formula; space group; theory; result
Zr2Ni2InBi; I-42d, tetragonal; r2SCAN shifted to the HSE06 gap + spin-orbit coupling; "calculated absorption onset relative to the band gap 0.21 eV; lowest photon energy with direct absorption coefficient α_dir ≥ 10 μm⁻¹ 1.21 eV; optical absorption coefficient for vertical transitions at a wavelength of 589 nm 46 per μm; ideal solar cell efficiency for a 0.5 μm thick absorber with direct absorption only 12.7 %"
Rh2IrO6; Pnnm, orthorhombic; DFT-r2SCAN; "real permittivity ε′ at 633 nm 4.3; imaginary permittivity ε″ at 633 nm 5.8"
TaFe5; Cmmm; DFT-r2SCAN; avg. Im ε_inter for λ from 800 to 2500 nm 33
NaPtUS3; Cmcm, orthorhombic; DFT-r2SCAN; "platinum 5d occupation number per atom 8.9; occupied Pt 5d band centre relative to the VBM -2.52 eV; uranium 6d occupation number per atom 2.7; uranium 5f occupation number per atom 2.9; occupied U 5f band centre relative to the VBM -0.98 eV; sulfur 3p occupation number per atom 4.4"
C6H10N2S2; C2/c, monoclinic; r2SCAN+rVV10; "principal component of the electric field gradient at the nitrogen site -6.27 ×10²¹ V/m²; quadrupole asymmetry parameter for nitrogen 0.05; unsigned quadrupole coupling constant (QCC) of N 3.10 MHz; position of the highest-frequency peak in the nitrogen NQR spectrum 2.36 MHz; principal component of the electric field gradient at the sulfur site -20.8 ×10²¹ V/m²; quadrupole asymmetry parameter for sulfur 0.84"
Na2Tl2PtO6; C2/m; r2SCAN shifted to the HSE06 gap; "long-wavelength limit of the optical refractive index n∞ 2.26; optical dielectric constant 5.09; index of refraction at 589 nm 2.40; static electronic birefringence 0.372; birefringence at 589 nm 0.474; lowest photon energy with direct absorption coefficient α_dir ≥ 1 μm⁻¹ 2.88 eV"
Mo3Mn3C; Fd-3m, cubic; r2SCAN + spin-orbit coupling; m_orb(Mo) for M ∥ a -0.003 μ_B
Y2Mg3Au9; C222, orthorhombic; DFT-r2SCAN; calculated band-gap energy (incl. SOC) 0.00 eV
RbWSbO6; Ima2, orthorhombic; DFT-r2SCAN; "me*[010] 1.7 m_0; electron effective mass along [100] 2.4 m_0; electron mass parallel to the c-axis 2.6 m_0"
Ni3Pt7; P-1, triclinic; DFT-r2SCAN; "shortest Ni–Pt distance 2.57 Å; dNN(Pt–Pt) 2.64 Å"
Ba4LaPu3O12; Im-3m; DFT-r2SCAN; calculated band-gap energy (incl. SOC) 0.00 eV
AuBe5-type UNi5; -; DFT-r2SCAN; "U 6d contribution to N(EF) in states per eV per U atom 0.22; U 5f contribution to N(EF) in states per eV per U atom 1.39; Ni 3d contribution to N(EF) in states per eV per Ni atom 0.35"
VSbS3; Pnma, orthorhombic; r2SCAN+rVV10; "mh* (∥ c) 0.64 m_0; mh* along b 1.1 m_0; effective hole mass parallel to a 1.6 m_0"
Li4MnSi2S7; Cc, monoclinic; DFT-r2SCAN; "largest sphere-integrated spin magnetic moment 4.21 μ_B; ΔE (lowest non-altermagnetic order minus lowest altermagnetic order) -1.5 meV per magnetic atom"
RbNiScCl6; P312, trigonal; r2SCAN+U+rVV10 shifted to the HSE06 gap; "lowest photon energy with direct absorption coefficient α_dir ≥ 1 μm⁻¹ 4.92 eV; calculated absorption onset relative to the band gap 0.33 eV; lowest photon energy with direct absorption coefficient α_dir ≥ 10 μm⁻¹ 5.00 eV; optical absorption coefficient for vertical transitions at a wavelength of 589 nm 0.00 per μm; ideal solar cell efficiency for a 0.5 μm thick absorber with direct absorption only 0.0 %"
Sc3Pd2Pt; P-3m1, trigonal; DFT-r2SCAN; "Bader volume averaged over Sc sites 10.6 Å3; Bader volume averaged over Pd sites 23.8 Å3; Bader volume averaged over Pt sites 27.4 Å3"
CoGa3; P42/mnm, tetragonal; DFT-r2SCAN; "unscreened plasma energy of the conduction electrons 2.51 eV; lowest-energy plasmon 14.79 eV; solar absorptivity of the opaque material 51 %; visible light transmittance of a 10 nm film 21 %; width of the hyperbolic frequency range 0.00 eV; avg. Im ε_inter for λ from 800 to 2500 nm 23"
ordered CeBr2.5Cl0.5; Pm, monoclinic; r2SCAN+U; "hole effective density of states (Nv) at room temperature 2e+21 cm^-3; valence-band separation Ev1 − Ev2 within the VBM spin channel 0.00 eV; E_VBM − E_VBM(opposite spin) 0.63 eV"
Li4Zn2F9; P-3c1; DFT-r2SCAN; density of states at the Fermi level 0.57 per eV per atom
SrLa2In2; P4/mbm, tetragonal; DFT-r2SCAN; "shear modulus 18.4 GPa; modulus of elasticity 47.8 GPa; Poisson's ratio (μ) 0.30; crystallographic density Dx 5.59 g/cm³; bulk modulus of elasticity 39.7 GPa; Ranganathan–Ostoja-Starzewski anisotropy index 2.6"
TiAuZn; P63/mmc, hexagonal; DFT-r2SCAN; maximum ρλ over the transport axes 22.8 ×10⁻¹⁶ Ω m²
SrPd5Ge3; Cmcm, orthorhombic; DFT-r2SCAN; "450 nm reflectance 51 %; 550 nm reflectance 56 %; 633 nm reflectance 57 %; 650 nm reflectance 58 %"
ZrTi2H4; Fd-3m, cubic; DFT-r2SCAN; "avg. Bader charge (Zr) 1.27 e; avg. Bader charge (Ti) 1.19 e; avg. Bader charge (H) -0.91 e"
UI2F; R3m; r2SCAN+rVV10; "uranium 6d occupation number per atom 1.3; occupied U 6d band centre relative to the VBM -4.63 eV; uranium 5f occupation number per atom 3.2; occupied U 5f band centre relative to the VBM -0.26 eV; iodine 5p occupation number per atom 5.2; occupied I 5p band centre relative to the VBM -3.44 eV"
YZn2In2; I4/mmm; DFT-r2SCAN; "indium 5p occupation number per atom 2.7; occupied In 5p band center relative to the Fermi level -3.46 eV"
PtSeS; C2/m, monoclinic; r2SCAN+rVV10; "in-plane me* 0.44 m_0; electron DOS effective mass 1.6 m_0; conduction band effective density of states Nc at room temperature 5e+19 cm^-3; energy offset of the second conduction band from the first 0.64 eV; mh 1.2 m_0; effective mass of holes within the layers 1.3 m_0"
Rb3K2IO6; C2/m, monoclinic; DFT-r2SCAN; energy spacing of the two uppermost valence bands 0.00 eV
Mg2ZnInGa; P21/m, monoclinic; DFT-r2SCAN; "450 nm reflectance 75 %; 550 nm reflectance 73 %; 633 nm reflectance 74 %; 650 nm reflectance 74 %"
CaCuZn; C2/m, monoclinic; DFT-r2SCAN; "unscreened plasma frequency 4.86 eV; square root of the mean-square Fermi velocity 5.78 ×10⁵ m/s; λ × ρ0 13.0 ×10⁻¹⁶ Ω m²; smallest intraband plasma frequency 4.01 eV; largest principal value of ωp 5.99 eV; product of bulk resistivity and mean free path (ρ0λ) along the optimal axis 9.24 ×10⁻¹⁶ Ω m²"
TiTaCrRh; F-43m, cubic; DFT-r2SCAN; "Fermi-level density of states g(EF) in the presence of SOC 0.25 per eV per atom; E_coh with spin-orbit coupling 5.56 eV per atom"
Mn7GeN2; P4/mmm, tetragonal; DFT-r2SCAN; "L* value 74; a* value 1; color parameter b* 4; C* value in CIELAB color space 5"
La5PTe5; C2/m, monoclinic; r2SCAN+rVV10; formation energy per atom -1.8 eV per atom